Computed values

| formula | method | shortest bond from adsorbate C to surface Ru [Å] | shortest bond from adsorbate Si to surface Ru [Å] | longest C-Si bond length within the adsorbate [Å] |
|---|---|---|---|---|
| Si(CH3)3(ads) on Ru(0001) | rev-vdW-DF2 | 2.52 | 2.44 | 1.93 |